First-principles data

Within PBE+rVV10L, tantalum mononitride (space group No. 194) is found to have a density of states within about 0.2 eV of the Fermi level of 0.168 states/eV per atom.
Within LAK, C3 Nb2 Ta1 (space group No. 8) is found to have a density of states within about 0.2 eV of the Fermi level of 0.767 states/eV per atom.
Al1 Ta1 (space group No. 65) was studied in r2SCAN meta-GGA, where its density of states within about 0.2 eV of the Fermi level equals 0.352 states/eV per atom and its mean Fermi velocity equals 6.086 10⁵ m/s.
Ag2 Cu1 Sn1 (space group No. 119) was studied in GGA-PBE, where its density of states within about 0.2 eV of the Fermi level equals 0.262 states/eV per atom.
Within GGA-PBEsol, Ba2ZrRuO6 (space group Fm-3m) (on the lattice of Ba2TiRuO6) is found to have a density of states within about 0.2 eV of the Fermi level of 0.248 states/eV per atom, a spin polarisation near the Fermi level of -71.22 %, a shear modulus (Hill average) of 118.1 GPa, a Young's modulus (Hill average) of 305.4 GPa, an elastic constant C11 of 477.0 GPa and an elastic constant C12 of 130.2 GPa.
Within r2SCAN meta-GGA, Fe3Pb (space group Fm-3m) is found to have a density of states within about 0.2 eV of the Fermi level of 0.908 states/eV per atom, a mean Fermi velocity of 3.125 10⁵ m/s, a spin polarisation near the Fermi level of -64.38 % and a largest spin moment on one atom of 2.804 μB.
Within GGA-PBE, Nb1 Ru1 (space group No. 123) (5 GPa) (remark: doubtful: the average over energy may be far from the value at the Fermi level itself, and can even change the other way) is found to have a density of states within about 0.2 eV of the Fermi level of 1.137 states/eV per atom.
Within rev-vdW-DF2, Mo1 O5 W1 (space group No. 107) (15 GPa) (remark: doubtful: it relaxed to a cell whose proportions differ from the given one's by over 8%) is found to have a density of states within about 0.2 eV of the Fermi level of 0.502 states/eV per atom.
Sn4C3Ge (space group Amm2) was studied in r2SCAN meta-GGA, where its density of states within about 0.2 eV of the Fermi level equals 0.066 states/eV per atom.
C1 N1 Nb1 Ti1 (space group No. 160) (shear strain of +2.25% between the [1-100] and [0001] directions) was studied in GGA-PBE, where its density of states within about 0.2 eV of the Fermi level equals 0.355 states/eV per atom, its energy relative to the unstrained cell equals 3.232 meV/atom and its shear stress equals 4.362 GPa.
β-Ti3Au was studied in GGA-PBEsol (remark: doubtful: the average over energy may be far from the value at the Fermi level itself, and can even change the other way), where its density of states within about 0.2 eV of the Fermi level equals 0.963 states/eV per atom.
Within GGA-PBEsol, a sheet of TaO2 is found to have a density of states within about 0.2 eV of the Fermi level of 0.629 states/eV per atom.
B20 nickel monosilicide (space group No. 198) (biaxial ε∥ = +0.8%, (001) plane) was studied in DFT-LDA, where its density of states within about 0.2 eV of the Fermi level equals 0.315 states/eV per atom, its energy relative to the unstrained cell equals 0.653 meV/atom and its mean in-plane stress, positive in tension equals 1.003 GPa.
CsCl-type ScRu was studied in GGA-PBE, where its density of states within about 0.2 eV of the Fermi level equals 0.965 states/eV per atom and its mean Fermi velocity equals 4.977 10⁵ m/s.
Within rev-vdW-DF2, C3 Si1 Sn4 (space group No. 156) is found to have a density of states within about 0.2 eV of the Fermi level of 0.318 states/eV per atom.
HfVMo2N4 (space group Pmm2) (on the lattice of HfZrMo2N4) was studied in r2SCAN meta-GGA, where its density of states within about 0.2 eV of the Fermi level equals 0.373 states/eV per atom.
Within r2SCAN meta-GGA, Ge1 Ni3 Pd1 Si3 (space group No. 6) is found to have a density of states within about 0.2 eV of the Fermi level of 0.286 states/eV per atom.
Ni1 Pd1 Si2 (space group No. 11) (+1.5% biaxial strain in (001), no Poisson relaxation) was studied in PW91, where its density of states within about 0.2 eV of the Fermi level equals 0.331 states/eV per atom, its energy relative to the unstrained cell equals 6.432 meV/atom and its mean in-plane stress, positive in tension equals 4.910 GPa.
Sb1 Se3 (space group No. 123) (shear strain of +5.4% between the [001] and [100] directions) was studied in PBEsol+D3+SOC, where its density of states within about 0.2 eV of the Fermi level equals 0.562 states/eV per atom.
Within RPBE, Mo1 Re1 (space group No. 156) (8 GPa) is found to have a density of states within about 0.2 eV of the Fermi level of 1.107 states/eV per atom and a mean Fermi velocity of 3.781 10⁵ m/s.
Within DFT-LDA, Ir1 Ni1 Pt2 Si4 (space group No. 6) (biaxial ε∥ = -1.5%, (100) plane) is found to have a density of states within about 0.2 eV of the Fermi level of 0.238 states/eV per atom, an energy relative to the unstrained cell of 6.948 meV/atom and a mean in-plane stress, positive in tension of -5.130 GPa.
Within revPBE, Co5 Cu3 (space group No. 42) (biaxial ε∥ = -1.5%, (010) plane) is found to have a density of states within about 0.2 eV of the Fermi level of 0.902 states/eV per atom, a spin polarisation near the Fermi level of -65.19 % and a largest spin moment on one atom of 1.645 μB.
Ag1 Al4 Cu2 Ni1 (space group No. 47) was studied in GGA-PBEsol, where its density of states within about 0.2 eV of the Fermi level equals 0.226 states/eV per atom.
Within PBE+D3(BJ), Nb1 S1 Se1 (space group No. 160) is found to have a density of states within about 0.2 eV of the Fermi level of 0.854 states/eV per atom and a mean Fermi velocity of 2.476 10⁵ m/s.